Calculated properties

step in which adsorbed CH₃C(O)CHCHC(CC)CC and adsorbed O react to give adsorbed CH₂C(O)CHCHC(CC)CC and adsorbed OH on Ru(10-11)
functional: optB88-vdW//rev-vdW-DF2
remark: the same calculation in rev-vdW-DF2 missed its lab check; the barrier may be too low, as DFT didn't follow the whole path; the barrier may be far too high, as the path may not begin at the reactant's lowest pose
E_a relative to separately adsorbed reactants: 1.29 eV

α-quartz silica (P3₂21), carbon at the silicon position (CSi), charge -1, spin 1/2, about C1 symmetry, nucleus: C with 3 O at 1.33 to 1.36 Å, part of the defect and with the most spin
functional: hybrid DFT (HSE06)
remark: this charge is never the stable one
carbon-13 contact hyperfine coupling: 425 MHz
dipolar ¹³C hyperfine coupling constant T (A∥ = a_iso + 2T): 72.3 MHz
spin density integrated over the atom's Voronoi cell: 0.667 electrons
s-projected spin magnetization within the atom's PAW sphere: 0.066 electrons
l = 1 component of the spin population in the atom's PAW sphere: 0.354 electrons

the gas-phase ion-pair formation e⁻ + AlCl2(NHtBu) → AlCl(NHtBu)⁺ (rearranged) + Cl⁻ + e⁻
functional: ωB97M-V//ωB97X-D3(BJ)
remark: not checked against measurements
thermochemical threshold E_th(0 K): 8.00 eV

one Y atom on suspended single-layer 1T-TiS₂ with a closest-spaced pair of V_S, one per face
functional: rev-vdW-DF2 on r2SCAN+rVV10 geometries
remark: not checked against measurements; the empty opening is metastable; assumes that the spin changes freely
penetration barrier through the sheet from the landing site: 0.85 eV
cross-layer diffusion barrier from the global-minimum site: 0.89 eV